orthorhombic Au2Pd3Zr [Cmmm]
functional: DFT (r2SCAN)
remark: metallic, and in good metals electrons carry most of the heat
bulk over shear modulus: 2.69
longitudinal sound speed: 4.35 km/s
transverse sound speed: 2.17 km/s
mean sound speed: 2.43 km/s
Debye temperature: 284 K
minimum lattice thermal conductivity: 0.74 W/(m K)

monoclinic Fe2Mn5 [C2/c]
functional: DFT (r2SCAN)
remark: metallic, and in good metals electrons carry most of the heat
bulk over shear modulus: 2.27
longitudinal sound speed: 4.60 km/s
transverse sound speed: 2.42 km/s
mean sound speed: 2.71 km/s
Debye temperature: 340 K
minimum lattice thermal conductivity: 0.94 W/(m K)

tetragonal Au2CaBa2 [P4/mbm]
functional: DFT (r2SCAN)
remark: metallic, and in good metals electrons carry most of the heat
bulk over shear modulus: 2.55
longitudinal sound speed: 2.56 km/s
transverse sound speed: 1.30 km/s
mean sound speed: 1.46 km/s
Debye temperature: 133 K
minimum lattice thermal conductivity: 0.27 W/(m K)

tetragonal Pt2CaGeSi [P4/nmm]
functional: DFT (r2SCAN)
remark: metallic, and in good metals electrons carry most of the heat
bulk over shear modulus: 4.30
longitudinal sound speed: 4.17 km/s
transverse sound speed: 1.76 km/s
mean sound speed: 1.99 km/s
Debye temperature: 225 K
minimum lattice thermal conductivity: 0.62 W/(m K)

orthorhombic InCu2Ba2 [Cmmm]
functional: DFT (r2SCAN)
remark: metallic, and in good metals electrons carry most of the heat
bulk over shear modulus: 1.78
longitudinal sound speed: 2.94 km/s
transverse sound speed: 1.67 km/s
mean sound speed: 1.85 km/s
Debye temperature: 178 K
minimum lattice thermal conductivity: 0.36 W/(m K)

trigonal FeGeSbO6 [P-31c]
functional: r2SCAN+U
bulk over shear modulus: 1.90
longitudinal sound speed: 7.42 km/s
transverse sound speed: 4.13 km/s
mean sound speed: 4.60 km/s
Debye temperature: 625 K
minimum lattice thermal conductivity: 1.8 W/(m K)

hexagonal Sn3Ru2Ti3 [P-62m]
functional: DFT (r2SCAN)
remark: metallic, and in good metals electrons carry most of the heat
bulk over shear modulus: 2.13
longitudinal sound speed: 5.30 km/s
transverse sound speed: 2.85 km/s
mean sound speed: 3.18 km/s
Debye temperature: 363 K
minimum lattice thermal conductivity: 0.90 W/(m K)

triclinic Ga2ZnTeS3 [P1]
functional: DFT (r2SCAN)
bulk over shear modulus: 1.70
longitudinal sound speed: 4.42 km/s
transverse sound speed: 2.54 km/s
mean sound speed: 2.82 km/s
Debye temperature: 293 K
minimum lattice thermal conductivity: 0.65 W/(m K)

Sr2MgIn3Sn4 [P-4m2]
functional: DFT (r2SCAN)
remark: metallic, and in good metals electrons carry most of the heat
bulk over shear modulus: 7.36
longitudinal sound speed: 2.96 km/s
transverse sound speed: 1.00 km/s
mean sound speed: 1.14 km/s
Debye temperature: 109 K
minimum lattice thermal conductivity: 0.28 W/(m K)

tetragonal Ni4HoP2 [P42/mnm]
functional: DFT (r2SCAN)
remark: metallic, and in good metals electrons carry most of the heat
bulk over shear modulus: 2.18
longitudinal sound speed: 5.87 km/s
transverse sound speed: 3.13 km/s
mean sound speed: 3.50 km/s
Debye temperature: 448 K
minimum lattice thermal conductivity: 1.2 W/(m K)

InTaSe2 [P-6m2]
functional: DFT (r2SCAN)
remark: metallic, and in good metals electrons carry most of the heat
bulk over shear modulus: 2.08
longitudinal sound speed: 3.20 km/s
transverse sound speed: 1.73 km/s
mean sound speed: 1.93 km/s
Debye temperature: 200 K
minimum lattice thermal conductivity: 0.45 W/(m K)

orthorhombic Zn6Co6La [Immm]
functional: DFT (r2SCAN)
remark: metallic, and in good metals electrons carry most of the heat
bulk over shear modulus: 2.50
longitudinal sound speed: 4.71 km/s
transverse sound speed: 2.41 km/s
mean sound speed: 2.70 km/s
Debye temperature: 333 K
minimum lattice thermal conductivity: 0.91 W/(m K)

tetragonal InTiZr2N [P4/mmm]
functional: DFT (r2SCAN)
remark: metallic, and in good metals electrons carry most of the heat
bulk over shear modulus: 2.79
longitudinal sound speed: 5.65 km/s
transverse sound speed: 2.78 km/s
mean sound speed: 3.13 km/s
Debye temperature: 361 K
minimum lattice thermal conductivity: 0.94 W/(m K)

tetragonal AgMgSc2 [P4/mmm]
functional: DFT (r2SCAN)
remark: metallic, and in good metals electrons carry most of the heat
bulk over shear modulus: 1.54
longitudinal sound speed: 5.37 km/s
transverse sound speed: 3.17 km/s
mean sound speed: 3.51 km/s
Debye temperature: 378 K
minimum lattice thermal conductivity: 0.85 W/(m K)

Y2Ni4GeP3 [P-4m2]
functional: DFT (r2SCAN)
remark: metallic, and in good metals electrons carry most of the heat
bulk over shear modulus: 2.52
longitudinal sound speed: 5.88 km/s
transverse sound speed: 2.99 km/s
mean sound speed: 3.35 km/s
Debye temperature: 410 K
minimum lattice thermal conductivity: 1.1 W/(m K)

monoclinic ZnNa2Si2O6 [C2/c]
functional: DFT (r2SCAN)
bulk over shear modulus: 2.27
longitudinal sound speed: 6.34 km/s
transverse sound speed: 3.34 km/s
mean sound speed: 3.73 km/s
Debye temperature: 471 K
minimum lattice thermal conductivity: 1.3 W/(m K)

La6Ge3SeS2 [C2/m]
functional: r2SCAN+rVV10
remark: metallic, and in good metals electrons carry most of the heat
bulk over shear modulus: 1.77
longitudinal sound speed: 4.46 km/s
transverse sound speed: 2.53 km/s
mean sound speed: 2.81 km/s
Debye temperature: 274 K
minimum lattice thermal conductivity: 0.56 W/(m K)

orthorhombic Ga3Zr2Mg3 [Pmmm]
functional: DFT (r2SCAN)
remark: metallic, and in good metals electrons carry most of the heat
bulk over shear modulus: 1.37
longitudinal sound speed: 5.64 km/s
transverse sound speed: 3.43 km/s
mean sound speed: 3.79 km/s
Debye temperature: 426 K
minimum lattice thermal conductivity: 0.99 W/(m K)

tetragonal MoSc2O6 [P42/mnm]
functional: DFT (r2SCAN)
bulk over shear modulus: 2.20
longitudinal sound speed: 8.42 km/s
transverse sound speed: 4.48 km/s
mean sound speed: 5.00 km/s
Debye temperature: 657 K
minimum lattice thermal conductivity: 1.9 W/(m K)

tetragonal Pd4La2AsP3 [P-4m2]
functional: DFT (r2SCAN)
remark: metallic, and in good metals electrons carry most of the heat
bulk over shear modulus: 2.71
longitudinal sound speed: 4.93 km/s
transverse sound speed: 2.45 km/s
mean sound speed: 2.75 km/s
Debye temperature: 310 K
minimum lattice thermal conductivity: 0.78 W/(m K)

tetragonal SnPd2Mg2 [P4/mbm]
functional: DFT (r2SCAN)
remark: metallic, and in good metals electrons carry most of the heat
bulk over shear modulus: 2.81
longitudinal sound speed: 4.35 km/s
transverse sound speed: 2.14 km/s
mean sound speed: 2.40 km/s
Debye temperature: 273 K
minimum lattice thermal conductivity: 0.70 W/(m K)

hexagonal BeLa3SbS7 [P63]
functional: DFT (r2SCAN)
bulk over shear modulus: 1.81
longitudinal sound speed: 4.27 km/s
transverse sound speed: 2.41 km/s
mean sound speed: 2.68 km/s
Debye temperature: 276 K
minimum lattice thermal conductivity: 0.61 W/(m K)

rhombohedral CuPdSrBa [R3m]
functional: r2SCAN+rVV10
remark: metallic, and in good metals electrons carry most of the heat
bulk over shear modulus: 2.59
longitudinal sound speed: 2.73 km/s
transverse sound speed: 1.38 km/s
mean sound speed: 1.54 km/s
Debye temperature: 142 K
minimum lattice thermal conductivity: 0.29 W/(m K)

orthorhombic CuPt2Ta [Pmmn]
functional: DFT (r2SCAN)
remark: metallic, and in good metals electrons carry most of the heat
bulk over shear modulus: 2.74
longitudinal sound speed: 4.61 km/s
transverse sound speed: 2.29 km/s
mean sound speed: 2.57 km/s
Debye temperature: 311 K
minimum lattice thermal conductivity: 0.85 W/(m K)